formula; theory; remark; n-type Schottky barrier [eV]; p-type Schottky barrier [eV]
Fddd TiGe2(001)/P3221 SiO2(01-11) stack; r2SCAN+rVV10 with HSE06 band edges; this method failed a lab check: a barrier's change between two metals on one substrate; 3.56; 4.31